Computed values

[HSE06-D3(BJ)//r²SCAN+rVV10] Si(100)-(2×1) slab fully H-capped at the dimers, one H per dimer atom, etch step (*Ge)2(*SiH)SiF + HF(g) → (*Ge)(*SiH)SiF2 + *GeH (HF breaking the Si-Ge back bond; Ge in place of two of the site's Si neighbours), 1.18 nm^2 surface supercell (remark: not checked against measurements): reactant adsorption energy before reaction (negative means binding) = -0.32 eV, reaction energy from the separated reactants to the product = -0.53 eV
[HSE06-D3(BJ)//r²SCAN+rVV10 with a ωB97M-V cluster correction] hydroxylated (101) face of α-cristobalite (SiO2) bearing 4.9 Q³ silanols per nm², etch step (*NH)2(*O)SiF + H2O(g) → (*NH)2SiF(OH) + *OH (H2O breaking the Si-O back bond; NH in place of two of the site's O neighbours), supercell cross-section 1.63 nm² (remark: not checked against measurements): E_ads of the reactant (negative if bound) = -0.66 eV, reaction energy from separated reactants to product = 0.24 eV
[rev-vdW-DF2//r²SCAN+rVV10] (2×1)-reconstructed Si0.5Ge0.5(100) surface with each dimer atom terminated by one hydrogen atom, etch step (*Ge)2(*GeH)SiH + H2O(g) → (*Ge)(*GeH)SiH(OH) + *GeH (H2O breaking the Si-Ge back bond), at the Si atom initially bonded to one H (1.49 Å) and three Ge (2.38, 2.39, 2.45 Å), 2.39 Å bond cleaved, 1.22 nm² surface cell (remark: not checked against measurements; one random arrangement of the alloy): E_ads of the reactant (negative if bound) = -0.21 eV, reaction energy from separated reactants to product = 0.00 eV, reaction energy at the most favourable site found (product relative to separated reactants) = -0.06 eV
[HSE06-D3(BJ)//r²SCAN+rVV10] otherwise H-covered Ge(001)-2×1, reaction SiH3Cl(g) → SiH3* + Cl* (dissociative adsorption) at the two atoms of one dimer (bare Ge and bare Ge), 2.56 nm² cell (remark: not checked against measurements): reactant adsorption energy (negative if bound) = -0.48 eV, reaction energy relative to the separated reactants = -1.75 eV
[rev-vdW-DF2//r²SCAN+rVV10] clean Si(001)-2×1, with one Sb atom just under the site, reaction SiH2Cl2(g) → SiHCl2* + H* (dissociative adsorption) at the two atoms of one dimer (bare Si and bare Si), 2.36 nm² cell (remark: not checked against measurements): reactant adsorption energy (negative if bound) = -0.30 eV, reaction energy relative to the separated reactants = -1.91 eV
[rev-vdW-DF2//r²SCAN+rVV10] a-HfO2 with an areal fluorine density of 6.7×10¹⁴ cm⁻², etch step *HfF4 + HF(g) → *HfF4-F + H (on 1 O) (HF splitting its H-F bond), initial bond lengths at one Hf site: Hf–O 1.96, 2.03, 2.03 Å, Hf–F 2.16, 2.18, 2.25, 2.43 Å, cell area 1.19 nm² (remark: not checked against measurements; one patch of a glass that a learned potential made; one site of one small amorphous model; the surface is metastable, as it has a lower form): reactant adsorption energy before reaction (negative means binding) = -0.98 eV
[ωB97M-V//r²SCAN+rVV10] LaF3 (0001) surface, ligand transfer F* + Al(CH3)3 → CH3* + AlF(CH3)2, which hands CH3 to a top La atom (originally bonded to 9 F), 1.33 nm^2 surface supercell (remark: not checked against measurements): reactant adsorption energy before reaction (negative means binding) = -1.55 eV, ΔE_rxn (separated reactants → adsorbed products, before desorption) = -0.27 eV
[rev-vdW-DF2//r²SCAN+rVV10] non-crystalline Al2O3 bearing 7.2 fluorine atoms per nm², etch step *AlF + HCl(g) → *AlF-Cl + H (on 1 O) (HCl splitting its H-Cl bond), at a site with one Al that starts bonded to F at 1.78, O at 1.80, O at 1.88, O at 1.88 and O at 1.88 Å, 1.11 nm² cell (remark: not checked against measurements; one patch of a glass that a learned potential made; one site of one small amorphous model; the surface is metastable, as it has a lower form): E_ads of the reactant (negative if bound) = -0.64 eV
[r²SCAN+rVV10] otherwise H-passivated 4H-SiC(000-1) surface with bilayer-high steps, reaction PH3(g) → PH2* + H* (dissociative adsorption; PH2 goes to the Si atom and H to the C atom) at an atom of a step's edge and the lower terrace's nearest (bare Si and bare C), periodic surface cell, 2.62 nm² (remark: not checked against measurements): reactant adsorption energy (negative if bound) = -1.30 eV, reaction energy relative to the separated reactants = -3.62 eV
[ωB97M-V//r²SCAN+rVV10 with a CCSD(T) cluster correction] (0001) surface of β-Si3N4 covered with 6.0 F/nm² and 6.0 NH/nm², ligand transfer F* + HCl → Cl* + HF, which hands Cl to a top Si atom (originally bonded to 3 N and 1 F), 1.50 nm^2 surface supercell (remark: not checked against measurements): reactant adsorption energy before reaction (negative means binding) = -0.26 eV, net reaction energy including product desorption, relative to the separated reactants = 0.64 eV, ΔE_rxn (separated reactants → adsorbed products, before desorption) = 0.44 eV, desorption energy (E_des) of the gas-phase product = 0.20 eV